the elementary step CCHCHCHCC* + * → CCHCHCHC* + C* on Rh(111) was studied in harmonic transition-state theory on optB88-vdW//rev-vdW-DF2 (remark: the same calculation in rev-vdW-DF2 missed its lab check on barriers), where its log10 of the forward rate coefficient in s⁻¹ at 200 °C equals 3.7, its log10 of the forward rate coefficient in s⁻¹ at 300 °C equals 5.3, its log10 of the forward rate coefficient in s⁻¹ at 400 °C equals 6.4 and its log10 of the backward rate constant in site⁻¹ s⁻¹ at 300 °C and unit coverages equals 2.5.